compound & space group & functional & remark & alloy formation enthalpy from the C222 parent compounds Ga$_{2}$AlP$_{3}$ and Sc$_{2}$AlP$_{3}$ [meV/atom] \\
\hline
ScGaAlP$_{3}$ & C222 & r2SCAN+rVV10 & doubtful: it includes the strain energy of another functional's geometry & 46.42 \\
Sc3GaAl2P6 & C222 & PET-OMAD-S (machine-learned potential) & doubtful: the cell and its end members may not have kept one structure & -22.61 \\